Q: What does transition-state theory on HSE06-D3(BJ)//r2SCAN+rVV10 give for (dimethylamino)dimethyl(octyl)silane adsorbed on amorphous SiO2 with 4.1 OH per nm² (2.90 nm² cell, gas at 10 Pa) (remark: not checked against measurements; crowded by its periodic images; one patch of a glass that a learned potential made; the slab has a lower form)?
A: The log10 of the equilibrium site occupancy (fraction of sites) by the intact molecule at 250 °C, neglecting reactions is -2.4.

Q: What does transition-state theory on r2SCAN+rVV10 give for pentakis(dimethylamido)tantalum adsorbed on a full inhibitor layer of (dimethylamino)trimethylsilane (bound by SiMe3(NMe2) → SiC5H14N* + ½ H2; 2.0 per nm²) on bare (110) face of tungsten (1.48 nm² periodic slab, gas held at 10 Pa) (remark: not checked against measurements; with estimated vibrations)?
A: The log10 of the equilibrium site occupancy (fraction of sites) by the intact molecule at 250 °C, neglecting reactions is -10.6.

Q: What does transition-state theory on HSE06-D3(BJ)//r2SCAN+rVV10 give for Mo(C6H6)2 adsorbed on a full inhibitor layer of (dimethylamino)trimethylsilane (bound by SiMe3(NMe2) + H* → SiC3H9* + C2H7N; 2.7 per nm²), less one molecule per cell, on amorphous Al2O3 with 7.2 OH per nm² (1.11 nm² cell, gas at 10 Pa) (remark: not checked against measurements; a structure isn't fully relaxed; one patch of a glass that a learned potential made; the slab has a lower form; with estimated vibrations)?
A: The log10 of the equilibrium site occupancy (fraction of sites) by the intact molecule at 250 °C, neglecting reactions is -2.9.

Task: estimate the transition-state theory on HSE06-D3(BJ)//r2SCAN+rVV10 result for HfI4 adsorbed on a full inhibitor layer of (dimethylamino)trimethylsilane (bound by SiMe3(NMe2) + H* → SiC3H9* + C2H7N; 2.5 per nm²), less one molecule per cell, on a-HfO2 with an OH site density of 6.7 sites/nm² (1.19 nm² periodic slab, gas held at 10 Pa) (remark: not checked against measurements; it binds more strongly between the inhibitors; one patch of a glass that a learned potential made; with estimated vibrations).
Answer: log10 of the equilibrium site occupancy (fraction of sites) by the intact molecule at 250 °C, neglecting reactions 0.0

Q: What does transition-state theory on r2SCAN+rVV10 give for tricarbonyl(trimethylenemethane)ruthenium adsorbed on a full inhibitor layer of 1,2,4-triazole (bound by triazole → C2H3N3*; 3.8 per nm²), less one molecule per cell, on bare (0001) face of ruthenium (1.57 nm² periodic slab, gas held at 10 Pa) (remark: not checked against measurements; it binds more strongly between the inhibitors; with estimated vibrations)?
A: The log10 of the equilibrium site occupancy (fraction of sites) by the intact molecule at 250 °C, neglecting reactions is -6.2.

Task: estimate the transition-state theory on optB88-vdW//r2SCAN+rVV10 result for (cyclopentadienyl)tris(dimethylamido)hafnium adsorbed on a full inhibitor layer of 1,2,4-triazole (bound by triazole + NH2* → C2H2N3* + NH3; 3.4 per nm²) on amorphous Si3N4 with 4.3×10¹⁴ cm⁻² NH2 and 4.3×10¹⁴ cm⁻² NH (1.16 nm² periodic slab, gas held at 10 Pa) (remark: not checked against measurements; one patch of a glass that a learned potential made; the slab has a lower form; with estimated vibrations).
Answer: log10 of the equilibrium site occupancy (fraction of sites) by the intact molecule at 250 °C, neglecting reactions -7.3

Q: What does transition-state theory on rev-vdW-DF2//r2SCAN+rVV10 give for bis(cyclopentadienyl)dihydridomolybdenum adsorbed on a full inhibitor layer of (dimethylamino)trimethylsilane (bound by SiMe3(NMe2) → SiC5H14N* + ½ H2; 2.0 per nm²), less one molecule per cell, on bare Mo(110) (1.54 nm² cell, gas at 10 Pa) (remark: not checked against measurements; with estimated vibrations)?
A: The log10 of the equilibrium site occupancy (fraction of sites) by the intact molecule at 250 °C, neglecting reactions is 0.0.

Q: What does transition-state theory on rev-vdW-DF2//r2SCAN+rVV10 give for tricarbonyl(trimethylenemethane)ruthenium adsorbed on a full inhibitor layer of 1-hexyne (bound by BuCCH → C6H9* + ½ H2; 5.6 per nm²) on TiN(100) (clean surface) (1.78 nm² periodic slab, gas held at 10 Pa) (remark: not checked against measurements; its electronic state is in doubt; with estimated vibrations)?
A: The log10 of the equilibrium site occupancy (fraction of sites) by the intact molecule at 250 °C, neglecting reactions is -11.1.